Computed values

| formula | space group | case | method | remark | result |
|---|---|---|---|---|---|
| ZnCaSbF | P4/nmm, No. 129 | T/K = 300 | r2SCAN meta-GGA | - | lattice contribution to the thermal conductivity parallel to a 2.3 W/mK; b-direction phonon thermal conductivity kph 2.3 W/mK; lattice thermal conductivity along [001] 1.3 W/mK |
| rutile NiF₂ | - | T/K = 600 | r2SCAN+U | - | lattice contribution to the thermal conductivity parallel to a 6.6 W/mK; b-direction phonon thermal conductivity kph 6.6 W/mK; lattice thermal conductivity along [001] 11 W/mK |
| PtF4 | Fdd2 | at 600 K | r2SCAN meta-GGA | - | lattice contribution to the thermal conductivity parallel to a 1.9 W/mK; b-direction phonon thermal conductivity kph 2.5 W/mK; lattice thermal conductivity along [001] 1.3 W/mK |
| Ti5Te4 | I4/m | at 300 K | r2SCAN meta-GGA | These force constants put the top of the spectrum at 262 cm⁻¹, where frozen waves give 276, so the fit is doubtful | lattice contribution to the thermal conductivity parallel to a 2.7 W/mK; b-direction phonon thermal conductivity kph 2.7 W/mK; lattice thermal conductivity along [001] 3.1 W/mK |
| zinc gallium oxide Zn₂Ga₂O₅ | R3m, No. 160 | T/K = 300 | r2SCAN meta-GGA | - | lattice thermal conductivity 10 W/mK; isotopically pure lattice thermal conductivity 10 W/mK; lattice thermal conductivity at a grain size of 100 nm 7.0 W/mK; thermal diffusivity α (lattice only) 3.5 mm²/s; isochoric heat capacity per unit volume 2.93 MJ/(m³ K); heat-capacity-weighted relative anharmonic linewidth (% of phonon frequency) 3.0 |
| epsilon-InSe | - | T/K = 600 | r2SCAN+rVV10 | - | lattice thermal conductivity 3.5 W/mK; isotopically pure lattice thermal conductivity 3.5 W/mK; lattice thermal conductivity at a grain size of 100 nm 2.3 W/mK; thermal diffusivity α (lattice only) 2.5 mm²/s; isochoric heat capacity per unit volume 1.39 MJ/(m³ K); heat-capacity-weighted relative anharmonic linewidth (% of phonon frequency) 2.3 |
| ordered W₀.₂₅Mo₀.₇₅Se₂ | P-6m2, No. 187 | T/K = 300 | r2SCAN+rVV10 | - | lattice thermal conductivity 34 W/mK; isotopically pure lattice thermal conductivity 37 W/mK; lattice thermal conductivity at a grain size of 100 nm 15 W/mK; thermal diffusivity α (lattice only) 18 mm²/s; isochoric heat capacity per unit volume 1.84 MJ/(m³ K); heat-capacity-weighted relative anharmonic linewidth (% of phonon frequency) 0.27 |
| stannite-type InZn₂CuS₄ | - | T/K = 600 | r2SCAN meta-GGA | - | lattice thermal conductivity 5.6 W/mK; isotopically pure lattice thermal conductivity 5.6 W/mK; lattice thermal conductivity at a grain size of 100 nm 3.0 W/mK; thermal diffusivity α (lattice only) 2.8 mm²/s; isochoric heat capacity per unit volume 1.98 MJ/(m³ K); heat-capacity-weighted relative anharmonic linewidth (% of phonon frequency) 3.8 |